Calculated properties

compound & space group & case & theory & remark & highest optical phonon frequency at Γ [cm^-1] \\
\hline
ordered Mg₀.₂Zn₀.₈S₀.₆Te₀.₄ & Imm2, orthorhombic & +2% uniaxial deformation along [100], cell otherwise fixed & r2SCAN & without LO-TO splitting & 348 \\
β-bismuth tetratitanate & - & uniaxial strain ∥ [010]: -0.5% & r2SCAN & without LO-TO splitting & 898 \\
SrZnF5 & C2/c & - & PET-MAD-S 1.6 (machine-learned potential) & without LO-TO splitting & 580 \\
TlSrO₆I & P312, trigonal & - & r2SCAN & without LO-TO splitting & 692 \\
NaGe₂H₃O₅ & P1, triclinic & - & HSE06 & without LO-TO splitting & 3767 \\
InLuY₂Mg₂ & P3̄m1, trigonal & - & PET-OMAD-S (machine-learned potential) & without LO-TO splitting & 230 \\
In₄Cu₃ & R3̄m, rhombohedral & - & PBEsol & without LO-TO splitting & 155 \\
Zr₂N₂Se & P6₃/mmc, hexagonal & under biaxial strain of -1% in the (0001) plane & PET-OMAD-S+D3(BJ) (machine-learned potential) & without LO-TO splitting & 614 \\
CuAl & P6/mmm, hexagonal & uniaxial strain ∥ [11̄00]: -2.4% & EAM (force field) & without LO-TO splitting & 375 \\
Ag2HgSiTe4 & Pmn21 & - & PBEsol & without LO-TO splitting & 348 \\
BeZnSeTe & P3m1 & at 0.5 GPa & PBEsol & without LO-TO splitting & 515 \\
L21 GaNi₂Ti & - & - & r2SCAN & without LO-TO splitting & 259 \\